DFT results

Calculations on V3PbC in Cmcm (at 4 GPa) with OFR2 yield a calculated E_gap of 0.0 eV.

With HSE12s, we obtain for Fe5Ni6Sn in C2/m a calculated E_gap of 0.0 eV.

With SG4, we obtain for CuAl in Cmcm, orthorhombic a calculated E_gap of 0.0 eV. As measured, CuAl (C2/m) has a band gap of 0 eV (metallic, no gap).

With HSE06, we obtain for Mn3CdGe2 in P6/mmm, hexagonal a calculated E_gap of 0.0 eV.

With HSE12s, we obtain for gray arsenic (pressurized to 0.5 GPa) a calculated E_gap of 0.0 eV. Measurements on As (grey amorphous) at ambient pressure find a band gap of 1.2 eV (300 K).

Calculations on TaNiSi3 in P2/m, monoclinic with PBEsol yield a calculated E_gap of 0.0 eV.

With HSE12s, we obtain for SrAgIn in P-62m, hexagonal a calculated E_gap of 0.0 eV.

Calculations on thallium fluoride in P6_3/mmc, hexagonal with TASK yield a calculated E_gap of 4.6 eV.

With HSE06, we obtain for KNiGaF6 in P312, trigonal a calculated E_gap of 6.6 eV.

Calculations on Mn2MoN in R-3m with HSE06 (remark: not the ground state) yield a calculated E_gap of 0.0 eV.

With HSE06, we obtain for MgIrF6 in R-3, rhombohedral a calculated E_gap of 2.1 eV.

With HSE06, we obtain for Sr2Ni6Sn in C2/m, monoclinic (-1% uniaxial strain parallel to [100]) a calculated E_gap of 0.0 eV.